Simulation summary

Compound; Symmetry; Theory; Remark; Highest zone-center phonon frequency [cm-1]
GeO5Pb3; I4/mcm, #140; SevenNet-l3i5 (machine-learned potential); without LO-TO splitting; 699